Computed values

DFT-HSE06 gives the (100) surface of BaSrCuO3 [No. 59] (7.4 Å film) (remark: doubtful) a magnetization M of 0.14 Bohr magnetons per atom.